Computed values

Q: What does GGA-PBEsol give for thallium tellurite [C2/m, no. 12]?
A: The mass per unit volume is 7.726 g/cm³, the mean nearest-neighbour distance is 2.138 Å, the lattice parameter along the a axis is 11.64 Å, the b is 6.075 Å, the length of lattice vector c is 7.305 Å and the β (conventional cell) is 103.5 degrees.